[r2SCAN] Ta2Ru3Al in P4/mmm, (110) surface, 8.8 Å film: surface energy = 2.28 J/m2
[r²SCAN+D3(BJ)-ATM] ordered ZrIn0.5Al0.5 (100) in I-4m2, 4.1 Å film: surface energy = 1.77 J/m2
[PBEsol] VTi2WC4 (010) in C2/m, 4.5 Å film: surface energy = 3.65 J/m2
[PET-OMat-S (machine-learned potential)] Ni4IrSc5 (110) in P4/mmm, 6.6 Å film: surface energy = 1.33 J/m2
[SevenNet-l3i5 (machine-learned potential)] NbTa11 (010) in Cmmm, 7.0 Å film: surface energy = 1.95 J/m2
[r²SCAN+SOC] Sn2Pd4ScMg (11-20) in R-3m, 9.1 Å film (remark: doubtful: it includes the strain energy of another functional's geometry): surface energy = 1.07 J/m2
[PBEsol] Nb3Si2 (101) in P4/mbm, 7.7 Å film: surface energy = 2.73 J/m2
[HSE06] Ca4Sb2N (100) in I4/mmm, 4.7 Å film (remark: doubtful: it includes the strain energy of another functional's geometry): surface energy = 0.69 J/m2
[LDA] Ga2Ag7Au2 (110) in C2/m, 9.3 Å film (remark: doubtful: it includes the strain energy of another functional's geometry): surface energy = 1.29 J/m2
[r²SCAN+rVV10] MgCaGe (001) in Pnma, 4.1 Å film: surface energy = 0.87 J/m2
[vdW-DF2] In5TaTi6 (010) in Cmmm, 19.7 Å film (remark: doubtful: it includes the strain energy of another functional's geometry): surface energy = 0.85 J/m2
[HSE12s] ZnCu2Zr (110) in Fm-3m, 8.7 Å film (remark: doubtful: it includes the strain energy of another functional's geometry): surface energy = 1.78 J/m2
[PET-OMat-S+D3(BJ) (machine-learned potential)] VDyO4 (110) in I41/amd, 5.0 Å film: surface energy = 0.95 J/m2
[HSE12] SnSr4P (101) in P4/mmm, 8.7 Å film (remark: doubtful: it includes the strain energy of another functional's geometry): surface energy = 0.41 J/m2
[r2SCAN] SnInAg (110) in F-43m, 7.0 Å film: surface energy = 0.61 J/m2
[PET-MAD-S 1.6 (machine-learned potential)] Pb3Sn2Se4Te in R3m, (11-20) surface, 4.3 Å film: surface energy = 0.19 J/m2
[SOGGA] Ti3Zr2Ge4 (100) in P21/c, 13.0 Å film (remark: doubtful: it includes the strain energy of another functional's geometry): surface energy = 2.01 J/m2
[PBEsol] PdTi (110) in P4/mmm, 15.8 Å film: surface energy = 2.15 J/m2
[r2SCAN] Ag4Au (110) in I4/m, 13.6 Å film: surface energy = 1.12 J/m2
[r2SCAN] EuC2 (100) in I4/mmm, 7.6 Å film: surface energy = 1.02 J/m2
[PET-OMat-S (machine-learned potential)] PdTl2ClBr3 (010) in Amm2, 20.2 Å film: surface energy = 0.12 J/m2
[SCAN] CaO2 (010) in Pna21, 3.6 Å film (remark: doubtful: it includes the strain energy of another functional's geometry): surface energy = 1.07 J/m2
[PBEsol+U] wolframite-type VFeO4 (001) in P2/c, 7.1 Å film (remark: not the ground state; doubtful: it includes the strain energy of another functional's geometry): surface energy = 1.34 J/m2
[HSE06] InPdRhY (110) in F-43m, 4.7 Å film (remark: doubtful: it includes the strain energy of another functional's geometry): surface energy = 0.98 J/m2